Simulation summary

- BaCaGeSe₄ [P2₁/m, No. 11]: r2SCAN+rVV10 occupied Se 4p band center relative to the valence band maximum -2.03 eV
- CaAg₄In₈ [I4/mmm, No. 139]: r²SCAN E_form -0.14 eV atom⁻¹
- MnRu₃Al₂ [Cmmm, No. 65]: r²SCAN magnetic moment on the manganese atom 3.20 μB
- Ca₂NiO₃Br [P4/nmm, No. 129]: r2SCAN+U+rVV10 color coordinate L* 40, CIE a* 2, CIE b* -10, chroma C* 10
- Na2MgPo2 [Ibam]: r2SCAN+rVV10 volume 32.6 Å3/atom
- Cs₃NpBr₆ [P2₁/c, No. 14]: r2SCAN+rVV10 Np spin moment magnitude (with SOC) 3.63 μB, total spin moment M_spin with spin–orbit coupling (SOC) 3.88 μB per formula unit
- Tm₅Bi₃ [Pnma, No. 62]: r2SCAN+rVV10 volume 27.6 Å3/atom
- TiIrSn [F-43m, No. 216]: r²SCAN average titanium spin moment with its induced spin polarisation included 0.95 μB
- Cs₂KMn(CN)₆ [P2₁/c, No. 14]: r²SCAN EFG tensor eigenvalue Vzz for Cs -2.91 ×10²¹ V/m², EFG asymmetry (Cs) 0.66, absolute value of the nuclear quadrupole coupling constant of cesium 0.241 MHz, highest Cs NQR frequency 0.049 MHz, EFG tensor eigenvalue Vzz for K 0.59 ×10²¹ V/m², EFG asymmetry (K) 0.88
- Sr₄BiSbN [Cmcm, No. 63], 121Sb Mössbauer spectrum: r2SCAN+rVV10 isomer shift (IS) at the Sb site relative to InSb 1.19 mm/s, e²qQ for Sb 0.78 mm/s, EFG tensor eigenvalue Vzz for Sb -1.78 ×10²¹ V/m², EFG asymmetry (Sb) 0.00
- Zr₃CoBi [P2₁/m, No. 11]: r²SCAN computed Eg 0.00 eV
- Sr₂AgAu₃ [Cm, No. 8]: r²SCAN C_abs/V of a small sphere in water (400–700 nm) 26 μm²/μm³, C_abs/V of a small sphere in water (700–1350 nm) 11 μm²/μm³